{"compound": "CmOI", "space_group": "P4/nmm, No. 129", "method": "r2SCAN+rVV10", "atomic volume [Å3/atom]": 24.6}
{"compound": "ordered PdIn0.2Al0.8", "space_group": "P4/mmm, No. 123", "method": "r²SCAN", "atomic volume [Å3/atom]": 14.9}
{"compound": "Ni8Pt6Ga", "space_group": "P-1, No. 2", "method": "r²SCAN", "atomic volume [Å3/atom]": 12.8}
{"compound": "Pd12CuAl3", "space_group": "P4/mmm, No. 123", "method": "r²SCAN", "atomic volume [Å3/atom]": 14.4}
{"compound": "Zr3PdZn8", "space_group": "R3m, No. 160", "method": "r²SCAN", "atomic volume [Å3/atom]": 15.8}
{"compound": "HfOsSi", "space_group": "P-62m, No. 189", "method": "r²SCAN", "atomic volume [Å3/atom]": 15.6}
{"compound": "Cu4AuGa2", "space_group": "Immm, No. 71", "method": "r²SCAN", "atomic volume [Å3/atom]": 13.7}
{"compound": "Na3LuAt6", "space_group": "C2, No. 5", "method": "r2SCAN+rVV10", "atomic volume [Å3/atom]": 39.7}
{"compound": "MoCr8", "space_group": "I4/mmm, No. 139", "method": "r²SCAN", "atomic volume [Å3/atom]": 13.2}
{"compound": "C18H12BeN2O2S2", "space_group": "Aea2, No. 41", "method": "r2SCAN+rVV10", "atomic volume [Å3/atom]": 10.5}
{"compound": "LiSr2MnH6", "space_group": "Fm-3m, No. 225", "method": "r²SCAN", "atomic volume [Å3/atom]": 10.4}
{"compound": "Cs2TlAl3F12", "space_group": "R-3m, No. 166", "method": "r²SCAN", "atomic volume [Å3/atom]": 15.4}
{"compound": "AgCuSn2Te4", "space_group": "Fmm2, No. 42", "method": "r2SCAN+rVV10", "atomic volume [Å3/atom]": 30.9}
{"compound": "CaRhGa2", "space_group": "Cmcm", "method": "r²SCAN", "atomic volume [Å3/atom]": 19.0}
{"compound": "NH4HgCl2", "space_group": "Cm, No. 8", "method": "r2SCAN+rVV10", "atomic volume [Å3/atom]": 17.4}
{"compound": "ordered La3PTe0.5Se1.5", "space_group": "C2/m, No. 12", "method": "r2SCAN+rVV10", "atomic volume [Å3/atom]": 28.9}
{"compound": "TiF4", "space_group": "C2/c, No. 15", "method": "r2SCAN+rVV10", "atomic volume [Å3/atom]": 12.7}
{"compound": "MgZr2Pt9", "space_group": "P4/mmm, No. 123", "method": "r²SCAN", "atomic volume [Å3/atom]": 15.9}
{"compound": "Zr3Ru2Pd", "space_group": "P4/mmm, No. 123", "method": "r²SCAN", "atomic volume [Å3/atom]": 17.8}
{"compound": "Na3LiPb3O8", "space_group": "R-3m, No. 166", "method": "r²SCAN", "atomic volume [Å3/atom]": 13.4}
{"compound": "K3CeDy3S8", "space_group": "R-3m, No. 166", "method": "r2SCAN+rVV10", "atomic volume [Å3/atom]": 27.2}
{"compound": "La5Ni2Cu", "space_group": "I4/mcm, No. 140", "method": "r²SCAN", "atomic volume [Å3/atom]": 26.3}
{"compound": "RbSr2Ta3O10", "space_group": "P4/mmm, No. 123", "method": "r²SCAN", "atomic volume [Å3/atom]": 14.7}
{"compound": "CaSc2Au3", "space_group": "P4/mmm, No. 123", "method": "r²SCAN", "atomic volume [Å3/atom]": 20.7}